Calculated properties

B3LYP-D4/C-PCM with 12 explicit outer waters run on [Cr(SO4)(OH)(H2O)4] species in an aqueous medium, octahedral, quartet, ligand bound by 1 sulfuryl O; ligand, in any protonation state: sulfate finished: mean bond length from Cr to the ligand's sulfuryl O = 1.969 Å, mean bond length from Cr to hydroxide = 1.917 Å, mean bond length from Cr to water = 2.034 Å, number of hydrogen bonds donated to the outer waters = 7, number of hydrogen bonds accepted from the outer waters = 8